formula; system; theory; remark; result
unmodified NiAl (110) surface; ordered monolayer of the phosphonic acid C12H27O3P (R-PO(OH)2 → RPO3H* + ½ H2, R = dodecyl); r2SCAN+rVV10 on rev-vdW-DF2 geometries; this kind of calculation missed its lab check; energetically most favourable coverage on a per-molecule basis, of 3.46 and 4.33 4.33 molecules/nm²
adsorbate-free Rh(111) surface; ordered monolayer of the alkyne C10H18 (R-C≡CH → RCC* + ½ H2, R = octyl); optB88-vdW on rev-vdW-DF2 geometries; this kind of calculation missed its lab check; grafting density σ with minimum energy per molecule (σ = 4.02, 4.6 or 5.36) 4.02 molecules/nm²